First-principles data

In-Ga-Zn oxide (amorphous, 2:3:1 metal atomic ratio), In atom (with a share of the trapped electrons; neighbours O at 2.14, 2.15, 2.19 and 2.23 Å; nearest metal In at 2.92 Å; 2.05 Å from the defect) at an O vacancy holding one H (charge -1; as H on metal; the missing O was bonded to 2 In and 2 Ga; nearest metals In at 1.6 Å, In at 2.1 Å, Ga at 2.2 Å, Ga at 2.3 Å and Zn at 3.4 Å)
functional: r2SCAN ΔSCF
remark: not checked against measurements; a learned potential made the glass; metals trap two of the electrons, and in HSE06 such forms are almost never as stable as charge +1; without the cell's charged background, about 0.2 eV higher per unit of positive charge
core-level In 3d binding-energy shift (relative to its element's mean in the defect-free film): -0.71 eV

amorphous InZnO_x (In/Zn = 1/1), In atom (neighbours O at 2.17, 2.20, 2.20, 2.23, 2.30 and 2.45 Å; nearest metal In at 3.03 Å), sample 5, generated by quenching, no defect introduced
functional: r2SCAN ΔSCF
remark: not checked against measurements; a learned potential made the glass
core-level In 3d binding-energy shift (relative to its element's mean in the defect-free film): 0.45 eV

low-density amorphous InGaZnO4 (5.24 g/cm³), metal with a share of the trapped electrons at an O vacancy holding one H (charge -1; with two electrons trapped on metals)
functional: r2SCAN ΔSCF
remark: not checked against measurements; a learned potential made the glass; without the cell's charged background, about 0.2 eV higher per unit of positive charge; some sites may ionize in a larger cell; some sites include a lasting rearrangement of the glass; most sites are probably less stable than at charge +1
core-level In 3d binding-energy shift (relative to its element's mean in the defect-free film, mean over 28 sites where that is In): -0.44 eV
core-level In 3d binding-energy shift (relative to its element's mean in the defect-free film, lowest of 28 sites where that is In): -1.25 eV
core-level In 3d binding-energy shift (relative to its element's mean in the defect-free film, highest of 28 sites where that is In): 0.39 eV
core-level In 3d binding-energy shift (relative to its element's mean in the defect-free film, mean over the 12 sites where it's bonded to 4 O): -0.57 eV

In-Ga-Zn oxide (amorphous, 4:1:1 metal atomic ratio), In atom (with a share of the trapped electrons; neighbours O at 2.09, 2.11 and 2.15 Å; nearest metal In at 2.85 Å; 3.78 Å from the defect) at interstitial H (charge -1; as a hydroxyl; nearest metals Ga at 2.4 Å, In at 2.7 Å, In at 2.7 Å, In at 2.9 Å and In at 3.1 Å)
functional: r2SCAN ΔSCF
remark: not checked against measurements; a learned potential made the glass; metals trap two of the electrons, and in HSE06 such forms are almost never as stable as charge +1; includes a lasting rearrangement of the glass; without the cell's charged background, about 0.2 eV higher per unit of positive charge
core-level In 3d binding-energy shift (relative to its element's mean in the defect-free film): 0.50 eV